When the band of the antisymmetric C-H stretch of CH2 bonded to two C (one mode per cell) at the reacting site after the step O-H* + Ru(EtCp)(dmpd) → O-Ru(EtCp)* + Hdmpd (dmpd = 2,4-dimethylpentadienyl) on hydroxylated monoclinic HfO2(-111) slab carrying 2.3 bridging and 2.3 terminal OH groups per square nanometer (computational cell 1.3 nm² in area) is calculated with rev-vdW-DF2 (remark: the product may have lower forms), the mean bond length ⟨r⟩ of the stretching bonds is 1.105 Å.
When silicon substituting for zirconium complexed with silicon substituting for zirconium (Si(Zr)–Si(Zr)) in monoclinic ZrO2 [P21/c] (charge 0, atom: Si with 4 O at 1.65 to 1.67 Å, part of the defect) is calculated with r2SCAN, the ground-state q_Bader(Si) is 3.17 e.
When an N atom (in C6H17HfN3; bonded to 2 C and Hf, and to Si of the surface) of reacted Hf(NMe2)4 (split into C6H17HfN3 (on N and Si), H (on N) and C2H6N (on Si)) on clean β-Si3N4(10-10) surface (θ = 0.76 nm⁻²) is calculated with r²SCAN+rVV10 (remark: other products may be lower), the N-C bond distance is 1.48 Å, the N-Hf bond distance is 2.54 Å, the nitrogen–silicon bond distance to the surface is 1.81 Å and the height relative to the topmost heavy atom of the surface before adsorption is 2.2 Å.
We ran ωB97M-V/SMD//B3LYP-D4 on the aqueous cleavage of the Hf-N bond of HfF3-NHHf(OH)3 (a cluster model of the oxidised surface of a nitride of Hf) by HF2⁻ (3 further explicit waters, etchant at 1 mol/L, a path on which the metal first binds the new group) (remark: this method missed its lab check; the metal has fewer neighbors than in many solids, so may react far more easily than its film; the metal may hold too few waters; ωB97M-V's barriers on metals are below measured ones; forms with a further bridge, which can be much lower, were left out) and found that its gas-phase electronic contribution to the activation free energy at 25 °C is 144.7 kJ/mol, its continuum solvation contribution to the Gibbs energy of activation at 25 °C is -73.6 kJ/mol, its contribution of the zero-point energy change to the free energy of activation at 25 °C is -5.2 kJ/mol, its thermal enthalpy component of the free energy barrier at 25 °C is 0.1 kJ/mol and its ΔG‡ − ΔH‡ at 25 °C (entropic term, −TΔS‡) is 0.3 kJ/mol.
When the band of the bend of CH bonded to two C and N (the higher in wavenumber of 2 such; 2 modes per cell) at the reacting site after the step SiH3(NiPr2) → SiH3* + NiPr2* on Ru(0001) (clean) (computational cell 1.0 nm² in area) is calculated with PBEsol (remark: not checked against measurements; the product may have lower forms), the IR intensity per cell with the field normal to the surface is 9.7 km/mol.
When the etch step (*CH2)Si(CH3)3 + HF(g) + NH3(g) → *CH3 + NH3(g) + SiF(CH3)3(g) (HF breaking the last Si-C back bond, with NH3 as the proton's relay) on α-cristobalite SiO2(101) with 4.9 single silanols per nm² (1.63 nm² cell) is calculated with r²SCAN+rVV10 (remark: the saddle covers only part of the step), the Si-F distance at the transition state (a bond that the reaction forms) is 1.90 Å, the N-H distance at the transition state (a bond that the reaction forms) is 1.02 Å, the C-H distance at the transition state (a bond that the reaction forms) is 1.42 Å, the scissile F–H bond length in the transition structure is 2.79 Å, the scissile N–H bond length in the transition structure is 1.36 Å and the scissile Si–C bond length in the transition structure is 2.16 Å.
When one H2 molecule in Hf2Si2O5N2 in the amorphous state (transition-state structure in one cell's limiting constriction, whose centre lies 1.77 Å from the nearest atom of the undistorted network, shortest contact 1.83 Å from guest H to host O) is calculated with r²SCAN+rVV10 (remark: a learned potential made the glass; bonds of the glass change; what the saddle joins is unconfirmed; the barrier is only a lower bound for its path), the molecular Bader charge is -0.03 e, the bond distance within the molecule is 0.761 Å, the Δr_max of the host atoms is 0.49 Å and the glass deformation energy E_def is 0.87 eV.
When the process e⁻ + YCl2(NiPr2) → YCl2 + NiPr2⁻ (dissociative attachment, gas phase) is calculated with r²SCAN-D4//ωB97X-D3(BJ) (remark: not checked against measurements), the 0 K thermochemical threshold energy is 3.08 eV.